{"formula": "Fe₇Si", "sg": "#139", "case": "(110) facet, top layer 4 Fe, then Fe₃Si", "xc": "r²SCAN", "workfunction [eV]": 3.81}
{"formula": "Ni₅Pu", "sg": "#191", "case": "(10-11) facet, top layer PuNi₂, then Ni", "xc": "r²SCAN", "workfunction [eV]": 3.59}
{"formula": "ZnCo₃C", "sg": "#221", "case": "(100) facet, top layer Co₂C, then CoZn", "xc": "r²SCAN", "workfunction [eV]": 4.96}
{"formula": "IrNb₂Ta", "sg": "#131", "case": "(001) facet, top layer Nb₂Ir, then Ta", "xc": "r²SCAN", "workfunction [eV]": 4.43}
{"formula": "Ni2In-type InCu₂", "case": "(21-30) facet, top layer CuIn, then CuIn", "xc": "r²SCAN", "workfunction [eV]": 4.29}
{"formula": "MAB phase manganese aluminum boride", "case": "(001) facet, top layer a half-occupied layer of AlB₂, then 2 Mn", "xc": "r²SCAN", "workfunction [eV]": 4.70}
{"formula": "GdAl2", "sg": "Fd-3m", "case": "(111) surface, ending in half a plane of Gd over 3 Al", "xc": "r²SCAN", "workfunction [eV]": 2.80}
{"formula": "RhAuIn4", "sg": "P4/mmm", "case": "(001) surface, ending in Au over 2 In", "xc": "r²SCAN", "workfunction [eV]": 4.33}
{"formula": "Al₇Ag₂Ca₃", "sg": "#166", "case": "(0001) facet, top layer a half-occupied layer of Al, then Ca", "xc": "r²SCAN", "workfunction [eV]": 2.93}
{"formula": "Pt₂BaP", "sg": "#141", "case": "(116) facet, top layer Pt, then BaPtP", "xc": "r²SCAN+rVV10", "workfunction [eV]": 3.91}
{"formula": "Ho6Co2Al", "sg": "Immm", "case": "(011) surface, ending in half a plane of Al over Ho", "xc": "r²SCAN", "workfunction [eV]": 3.24}
{"formula": "Heusler AlMnAu₂", "case": "(111) facet, top layer Au, then Mn", "xc": "r²SCAN", "workfunction [eV]": 4.42}
{"formula": "Ir₂CeSi", "sg": "#141", "case": "(001) facet, top layer Ir, then Ce", "xc": "r²SCAN", "workfunction [eV]": 3.76}
{"formula": "half-Heusler niobium iron antimonide", "case": "(111) facet, top layer Nb, then Fe", "xc": "r²SCAN", "workfunction [eV]": 3.37}
{"formula": "Y₃Ge₇", "sg": "#65", "case": "(010) facet, top layer a half-occupied layer of Ge, then YGe", "xc": "r²SCAN", "workfunction [eV]": 4.69}
{"formula": "GaBa₃O₅", "sg": "#140", "case": "(110) facet, top layer a half-occupied layer of O, then Ba₂Ga₂O₄", "xc": "r²SCAN", "workfunction [eV]": 4.71}
{"formula": "Fe3Al3Si2", "sg": "P-1", "case": "(10-1) surface, ending in FeSi over Al", "xc": "r²SCAN", "workfunction [eV]": 4.09}
{"formula": "Bi₃Sr₇O₂", "sg": "#139", "case": "(101) facet, top layer Sr, then Bi", "xc": "r²SCAN+rVV10", "workfunction [eV]": 2.56}
{"formula": "Pd₇Mn₃", "sg": "#12", "case": "(001) facet, top layer Pd, then Pd and Pd", "xc": "r²SCAN", "workfunction [eV]": 4.59}
{"formula": "Cu₂SiO₃", "sg": "#44", "case": "(051) facet, top layer a half-occupied layer of O, then Cu", "xc": "r²SCAN", "workfunction [eV]": 6.04}
{"formula": "La2MgCo", "sg": "C2/m", "case": "(100) surface, ending in half a plane of Mg over Mg", "xc": "r²SCAN", "workfunction [eV]": 3.46}
{"formula": "Nb₂ZrC₂", "sg": "#71", "case": "(001) facet, top layer a half-occupied layer of Zr, then C", "xc": "r²SCAN", "workfunction [eV]": 2.56}
{"formula": "TcPuB₄", "sg": "#55", "case": "(010) facet, top layer 2 B, then Pu", "xc": "r²SCAN", "workfunction [eV]": 3.85}
{"formula": "YPdSn", "sg": "P-62m", "case": "(10-10) surface, ending in YPdSn over Sn", "xc": "r²SCAN", "workfunction [eV]": 3.90}